Computed values

We ran r²SCAN+rVV10 on Ag₂GeTeS₂ in Imm2 and found that its degree of elongation of the equilibrium particle shape is 1.06, its flatness of the equilibrium crystal shape is 1.068, its fraction of the Wulff shape covered by the predominant {hkl} family is 30 % and its average surface energy γ_avg of the Wulff particle is 0.42 J/m^2. When the dilute limit of O doping in V₄GaC₃ in P6₃/mmc is calculated with r²SCAN, the solution energy of O on the C site is -2.97 eV, the E_sol(O_C) at the solubility limit is 0.69 eV and the relaxation volume of O on the C site is 1.7 Å3. We ran r²SCAN on CePd₂Sn₂ in P2₁/m (remark: the magnetic order is undecided) and found that its magnetization M is 0.22 μB per atom. We ran r²SCAN on Na₂GeTeO₆ in P3̄1c and found that its separation between the self-trapped electron level and the bottom of the conduction band is 1.83 eV and its self-trapping energy E_ST for electrons is 0.39 eV. When Er₃S₄ in Cmmm is calculated with r²SCAN (remark: 4f levels left out), the calculated bandgap is 0.00 eV. We ran r²SCAN on Ti4SnC3 in P63/mmc and found that its enthalpy of formation is -0.91 eV atom⁻¹. When B2 HfRu is calculated with r²SCAN+rVV10, the mass per unit volume is 13.90 g/cm3, the formation energy ΔE_cp relative to the most competing phases is -292 meV atom⁻¹, the cohesive energy is 7.56 eV atom⁻¹ and the density of states at the Fermi energy is 0.17 per eV per atom. When Y₅Pd₂Te₂ in Cmce is calculated with GGA-PBEsol, the shear modulus μ is 22 GPa and the Young's modulus (Y) is 60 GPa. We ran r²SCAN0 on Y₈Sc₇InO₂₄ in P1̄ and found that its mass per unit volume is 5.20 g/cm3 and its formation energy ΔE_cp relative to the most competing phases is 19 meV atom⁻¹. We ran r²SCAN on LiSb₃O₈ in P2₁/c and found that its mass per unit volume is 6.11 g/cm3, its formation energy ΔE_cp relative to the most competing phases is -58 meV atom⁻¹ and its cohesive energy is 4.32 eV atom⁻¹. When Mo_P in MgP₂ in Pna2₁ is calculated with the study of a defect (r²SCAN, against HSE06's band edges), the ΔE_f of the defect at midgap under optimal growth conditions for its formation is 5.05 eV and the mid-gap defect formation energy minimised over sites and allowed chemical potentials is 5.05 eV. When the (105) surface of Ba3Sr4O7 in Immm is calculated with r²SCAN+rVV10, the γ_surf is 0.71 J/m^2.